Calculated properties

We ran r2SCAN50 on CsSnBiI4Br2 [Cc, no. 9] (remark: doubtful: it includes the strain energy of another functional's geometry) and found that its energy of mixing from CsSnBiBr6 and CsSnBiI6 in the P-31c structure is -2.909 meV/atom.